DFT results

Compound; Space group; Case; Functional; Remark; Result
ScBN2; P-62m; -; DFT (LDA); -; density of electronic states g(E) within roughly 0.4 eV on either side of the Fermi level 0.111 states/eV per atom
Sn2S2SeTe; P3m1, no. 156; P3m1 configuration, 20% heteroatomic pairs; PBEsol+D3; -; density of electronic states g(E) within roughly 0.4 eV on either side of the Fermi level 0.261 states/eV per atom
PtNi4Si10; Immm, no. 71; -; DFT-PBEsol; -; density of electronic states g(E) within roughly 0.4 eV on either side of the Fermi level 0.286 states/eV per atom
Fe3Ni3O8; Imm2; -; DFT-PBEsol; doubtful; "density of electronic states g(E) within roughly 0.4 eV on either side of the Fermi level 0.577 states/eV per atom; spin polarization near the Fermi level -85.85 %; largest atomic spin magnetic moment 3.120 μ_B"